DFT-PBEsol gives Gd-substituted wurtzite Al0.67Sc0.33N (4.17% cation-site substitution) (0 GPa, Al30Sc16Gd2N48 quasirandom supercell, single configuration) (remark: the same calculation in r2SCAN+rVV10 missed its lab check) an optical permittivity perpendicular to c of 5.58 and an optical permittivity along c of 5.86.